Simulation summary

Crystal; Space group; System; Method; Remark; Result
C-doped GaAlAs2 (P-4m2, 1.4×10²¹ cm⁻³, 12.5% of Al sites substituted); -; long-range-ordered alloy, regularly spaced neutral dopants, constrained to the pristine r2SCAN cell, no SO coupling; HSE06 on r²SCAN geometries; not checked against measurements; "dopant-induced VB edge shift (host-core reference) 0.019 eV; band-unfolding weight of the VBM state 95 %; carbon character of the valence band edge 1.3 %; VBM exchange splitting ΔE_ex (minority − majority) 0.018 eV; change in CBM energy due to doping, with the host atom cores as reference -0.094 eV; Bloch spectral weight of the CB edge 91 %"
m-HfO2; -; Hf-site Ta neighboring Hf-site Sc, charge +1, spin 1/2, about C1 symmetry, nucleus: Hf with 7 O at 2.04 to 2.21 Å, 2.14 Å from the atom with the most spin; DD-PBE0 on HSE06 geometries; -; Voronoi spin population of the atom -0.013 electrons
amorphous In-Ga oxide (In:Ga = 1:1); -; "Ga atom (bonded to 5 O; 3.82 Å from the defect) at an O vacancy with one H 3.7 Å away (charge -1; as H on metal; the missing O was bonded to 1 In and 2 Ga; the metals nearest to the vacant site are In at 1.5 Å, In at 2.0 Å, In at 2.4 Å, In at 3.3 Å and Ga at 3.3 Å)"; HSE06 on r²SCAN geometries; "such values missed their lab check; a learned potential made the glass; it may ionize in a larger cell; metals trap two of the electrons, and in HSE06 such forms are almost never as stable as charge +1"; ⁷¹Ga C_Q -10.2 MHz
solid Os(C5Me5)(C11H11) (C11H11 has SMILES Cc1ccc(C)[c-]2cccc12); -; molecular crystal, sp. gr. P21/c, Z(primitive) = 4, assumed isotypic with the Ru analogue; PBE0-D4//rev-vdW-DF2; the same calculation in rev-vdW-DF2 missed its lab check on differences between like compounds; "ΔE_sub (static, no vibrations) 104.7 kJ/mol; molar enthalpy of sublimation at T = 298 K, taken as the electronic sublimation energy minus 2RT 99.7 kJ/mol; DFT-D4 dispersion term in the electronic sublimation energy 125.4 kJ/mol"
germanium dangling bond back-bonded to three germanium atoms near the interface of GeO2 with Ge(111); -; 0.9 Å into the Ge from interface 2, total charge 0, reaction: Ge• + H2 → Ge-H + H; r²SCAN+rVV10; "one path at one site in one model; the released atom ends up bonded, not free; not checked against measurements"; "ΔE‡ (forward) 1.37 eV; energy of the transition state relative to the final state 0.76 eV; energy of reaction (final minus initial state) 0.61 eV"
a single Sn adatom at an A step (with a square microfacet) of Ag(111); -; -; transition-state theory on r²SCAN+rVV10; "this method missed its lab check on barriers; only a scale, as the barrier is under 3 kT"; "terrace diffusion hop rate per path at 25 °C 1.3e+11 s⁻¹; terrace diffusion hop rate per path at 100 °C 2.2e+11 s⁻¹; terrace diffusion hop rate per path at 250 °C 3.7e+11 s⁻¹; terrace diffusion hop rate per path at 400 °C 5e+11 s⁻¹"
amorphous oxide with a metal composition of In:Ga:Zn = 1:4:1; -; "O atom (bonded to 1 In and 2 Ga; 2.40 Å from the defect) at interstitial H (charge -1; as H on metal; nearest metals In at 1.7 Å, Ga at 2.6 Å, In at 2.7 Å, Ga at 2.8 Å and Zn at 2.8 Å)"; r²SCAN; "such values missed their lab check; a learned potential made the glass; usually not the lowest form at this charge"; "C_Q (e²qQ/h) of ¹⁷O 5.69 MHz; EFG asymmetry parameter η 0.56"
Ir(111), with a quarter layer of O in fcc hollows (2×2); -; "C atom (in C3CoNO4; bonded to O and Co) of reacted Co(CO)3(NO) (split into C2CoNO3 (on Ir) and CO (on Ir and O)), coverage 0.98 per nm²"; r²SCAN ΔSCF on r²SCAN+rVV10 geometries; "not checked against measurements; other products may be lower"; "C 1s BE shift (adsorbate-free surface WF added, ref. C bound to O and Co in Co(CO)3(NO) gas) -2.04 eV; initial-state part of the C 1s shift (relative to C bonded to O and Co in gaseous Co(CO)3(NO), after adding the adsorbate-free surface's work function) 0.42 eV; final-state (screening) part of the C 1s shift (relative to C bonded to O and Co in gaseous Co(CO)3(NO), after adding the adsorbate-free surface's work function) -2.46 eV"
β-Si3N4; -; Si-site C neighboring N-site C, lowest-energy configuration for each charge state; HSE06; not checked against measurements; "defect level E(-1/-3) − E_v, hydrostatic strain with ΔV/V₀ = -1.5% 4.798 eV; defect level E(-1/-3) − E_v, hydrostatic strain with ΔV/V₀ = +1.5% 4.636 eV; CTL (-1/-3) referenced to the valence band edge, -2% in-plane biaxial strain on (001) 4.701 eV; Fermi level above E_V at which the stable charge state changes between -1 and -3, for the lowest-energy defect orientation at -1% strain under uniaxial stress along [100] 4.706 eV; Fermi level above E_V at which the stable charge state changes between -1 and -3, for the lowest-energy defect orientation at +1% strain under uniaxial stress along [100] 4.700 eV"
sapphire (Al2O3); -; Al vacancy neighboring Al-site Hf, charge -3, spin 1/2, about C1 symmetry, nucleus: Al with 6 O at 1.85 to 2.01 Å, 3.62 Å from the atom with the most spin; DD-PBE0 on HSE06 geometries; -; "²⁷Al C_Q -5.85 MHz; Voronoi spin population of the atom 0.005 electrons"
amorphous SiO2 surface with an OH density of 4.1 nm⁻²; -; "reaction O-H* + O-Cu(hfac)* → (O)2Cu* + Hhfac (later ligand exchange; following O-H* + Cu(hfac)2 → O-Cu(hfac)* + Hhfac; the grafted Cu is bonded to one O and one OH of the surface), cell cross-section 1.45 nm² parallel to the surface"; HSE06-D3(BJ)//r²SCAN+rVV10; "not checked against measurements; may be largely strain; one patch of a glass that a learned potential made"; "reaction energy to the separated products 1.79 eV; reaction energy ΔE before by-product desorption, products adsorbed 1.02 eV; product desorption energy 0.77 eV"
surface reaction Al(CH3)2Cl* + CuCl* → Al(CH3)2Cl2* + Cu* on an Al/Cu-terminated θ-CuAl2(101) slab; -; -; RPBE//rev-vdW-DF2; this method puts whole depositions too far uphill; reaction energy at infinite separation of the adsorbed species 0.09 eV
tetragonal TiSrO3; -; Ti-site Ru, net spin moment: 1 μB for charge -1, 0 μB for charge -2; HISS; "depends on the cell's size; may include a distortion of the host itself; such values missed their lab check"; "vertical photoionisation energy for electron release from charge state -2 1.46 eV; E_em for hole capture at q = -2 (vertical, if radiative) 2.60 eV"
Al(CH3)Cl2(ads) on NiAl(100) with Al termination; -; -; optB88-vdW//rev-vdW-DF2; the same calculation in rev-vdW-DF2 missed its lab check; "adsorption energy, with more negative values meaning stronger binding -2.64 eV; E_f (vs. Al(s), CH4(g), HCl(g), H2(g)) -4.42 eV"
germanium dangling bond with three silicon neighbors near the interface between SiO2 and relaxed Si0.75Ge0.25(001); -; 0.5 Å into the Si0.75Ge0.25 from interface 2, total charge 0, reaction: Ge• + H2O → Ge-OH + H; HSE06; "one path at one site in one model; the released atom ends up bonded, not free; an end point may not be fully relaxed; the path dips below its start; the reactants have a lower arrangement; not checked against measurements"; relative energy of the initial state (zero: separated neutral dangling bond and H2O gas molecule) 0.16 eV
Ge(100) (2×1) dimer surface, one OH and one H per dimer, OH on the same-side atom of successive dimers; -; reaction O-H* + Sn(NMe2)4 → O-Sn(NMe2)3* + HNMe2 (first ligand exchange), cell cross-section 1.28 nm² parallel to the surface; r²SCAN+rVV10; not checked against measurements; "precursor-state adsorption energy before reaction (negative = bound) -1.18 eV; energy of reaction between isolated reactants and isolated products -1.12 eV; reaction energy at the most stable site found, from separated reactants to separated products -1.21 eV; reaction energy excluding product desorption (separated reactants to adsorbed products) -1.59 eV; product desorption energy 0.46 eV"
hydroxylated (111) surface of bixbyite-type Y2O3 with a bridging OH coverage of 3.1 nm⁻²; -; "surface Y atom (bonded to 5 O, and to 2 O of the adsorbate; 1.4 Å below the adsorbate-free surface's top heavy atom) beside reacted acetylacetone (enol) (split into C5H7O2 (on Y) and H (on O)), coverage = 0.52/nm2"; PBEsol ΔSCF on r²SCAN+rVV10 geometries; "its lab check passed, but had no case like this; its calibration, in a metal, may not carry over; other products may be lower; less sure for a transition metal in a compound"; E_B(Y 3d5/2) (adsorbate-free surface E_vac = 0, calibrated to one experimental line) 160.46 eV
gas-phase ion-pair formation e⁻ + Mn(MeCp)(CO) → Mn(MeCp)⁻ + CO⁺ + e⁻; -; -; CCSD(T)//ωB97X-D3(BJ); "not checked against measurements; spin-contaminated"; thermodynamic threshold (T = 0 K) 13.85 eV
monoclinic ZrO2; P21/c; interstitial Zr, net spin 0 μB at charge +4 and 1 μB at charge +3; HSE06; "an unsure charge correction; such values missed their lab check"; emission FWHM at 0 K for electron capture in charge state +4 0.52 eV
TaSi2; P6222; V migration by the vacancy mechanism, on Ta's site, paired with a vacancy of Ta; r²SCAN; -; "Bader charge on V at the saddle point 0.92 e; magnetic moment of V at the transition state 0 Bohr magnetons; relaxation volume at the saddle point -1.2 Å^3; nearest vanadium-silicon distance at the transition state 2.53 Å; nearest vanadium-tantalum distance at the transition state 3.24 Å"
wurtzite GaN; -; Ga-site Zn neighboring Ga-site Li, net spin moment: 1 μB for charge -2, 0 μB for charge -3; HISS + one-dimensional multiphonon theory with HSE06 coupling; "the pair isn't bound at some charges; from an extrapolated curve; other routes probably dominate; such values missed their lab check badly, and real capture can be far faster"; direct multiphonon hole capture cross-section at 300 K, charge state -3 1.2e-21 cm²
wurtzite AlN; P63mc, hexagonal; Al-site Zr neighboring N-site O, charge -1, spin 1/2, about Cs symmetry, nucleus: Al with 4 N at 1.87 to 1.89 Å, 2.95 Å from the atom with the most spin, mean of 2 alike; r²SCAN on HSE06 geometries; -; Voronoi spin population of the atom 0.030 electrons
NiSi2; Fm-3m, cubic; added Si atom, kick-out configuration on an Ni site; PBEsol + defect scattering theory; "not checked against measurements; the real crystal may never be dilute in its defects; less reliable, as a host atom has left its site; another form may be the real one"; residual resistivity increase per at.% of defects, dilute limit 23.8 μΩ cm per at.%
reaction Si2H6* → 2 SiH3* on Rh(111) precovered with 1.3 hfac per nm²; -; 1.57 nm² cell, hfac: hexafluoroacetylacetonate; harmonic transition-state theory on r²SCAN+rVV10//rev-vdW-DF2; "the same calculation in rev-vdW-DF2 missed its lab check on clean surfaces' barriers; the path may rise further; only an estimate, as no saddle converged; the slab's lower magnetic state isn't used; further bonds break past the saddle"; "log10 of the backward rate constant in site⁻¹ s⁻¹ at 300 °C and unit coverages -35.4; base-10 logarithm of the reaction probability per incident gas molecule at 300 °C, if not blocked by the layer -2.5"
zincblende SiGe; -; Si-site Au, an ordered alloy, charge -1, atom: Ge with 3 Si at 2.35 to 2.39 Å and 1 Au at 2.44 Å, 2.4 Å from the defect; r²SCAN ΔSCF; "such values missed their lab check; the ground state's spin is unsure; one k-point can split like atoms by about 0.3 eV"; "Ge 2p BE shift vs. pristine crystal -0.85 eV; initial-state Ge 2p binding-energy shift with respect to the pristine crystal -0.73 eV; final-state term of the Ge 2p CLS (referenced to the defect-free bulk) -0.12 eV"
H-covered 4H-SiC(000-1) with one adatom bound to each topmost C; -; etch step (*Si)3CH + CF3(g) → (*Si)3C• + CHF3(g) (CF3• taking H), computational cell spanning 0.98 nm² in the surface plane; r²SCAN+rVV10; on the hexagonally stacked one of this polytype's two terraces; "zero-point contribution to the activation barrier measured from the adsorbed reactant -0.14 eV; ZPE correction to E_TS (referenced to the separated reactants) -0.13 eV; ZPE(adsorbed reactant state) − ZPE(separated reactants) 0.01 eV; ΔZPE of reaction (isolated reactants to isolated products) 0.06 eV"
HBr/TiO2(110) (rutile, 7.8 molecules nm⁻² adsorbed on the clean surface); -; removal of one surface atom as H2O(g), simulation cell with a 1.15 nm² cross-section parallel to the surface; rev-vdW-DF2//r²SCAN+rVV10; "not checked against measurements; a rebuilt layer, which a real surface needn't reach; an upper bound; sensitive to the slab's thickness"; E_removal (easiest site found, any ligands from the surface) 0.70 eV
amorphous oxide with a metal composition of In:Ga:Zn = 3:1:1; -; "O atom (bonded to 3 In and 1 Zn; 3.47 Å from the defect) at interstitial H (charge +1; as a hydroxyl; nearest metals Ga at 2.4 Å, Zn at 2.4 Å, Zn at 2.7 Å, In at 3.0 Å and In at 3.2 Å)"; r²SCAN; "not checked against measurements; a learned potential made the glass; without the cell's charged background, about 0.2 eV higher per unit of positive charge; with the core hole its sign may differ"; "initial-state O 1s core-level binding energy shift relative to the O average in the defect-free film -0.44 eV; initial-state chemical shift of the O 1s XPS binding energy from the same atom's defect-free value 0.15 eV"
rocksalt MgO; -; Mg-site vanadium, net spin moment: 0 μB for charge +3, 1 μB for charge +2; HISS; "the carrier changes its orbital on the way; such barriers missed their lab check, and real ones can be far lower"; "classical h⁺ capture barrier (CCD curve crossing, q_initial = +2) 0.12 eV; hole capture barrier from Marcus theory (initial charge state +2) 0.12 eV"
reaction SiCH3* + H* → CH4* + Si* on Sc/Si-terminated ScSi(010) (axes c < a < b); -; -; optB88-vdW//rev-vdW-DF2; "the same calculation in rev-vdW-DF2 missed its lab check; only an estimate, as no saddle converged"; barrier height from the separately adsorbed reactants 1.13 eV
YAG (Al5Y3O12); -; Al-site Pb, lattice site of multiplicity 16 and Wyckoff letter a, bonded to 6 O, bond lengths averaging 1.92 Å; HSE06; this method missed its lab check; "highest thermodynamically stable charge state 1 e; lowest thermodynamically stable charge state -1 e"
reaction Zr(CH3NCH2)(N(CH3)2)3* → Zr(N(CH3)2)3* + CH3NCH2* on Al-terminated D023-ZrAl3(110); -; -; rev-vdW-DF2; this method missed its lab check; E_a from the adsorbed reactant 0.89 eV